formula & symmetry & theory & CBM effective mass [mₑ] \\
\hline
RbLiSO4 & P6_3, hexagonal & PBE & 0.57 \\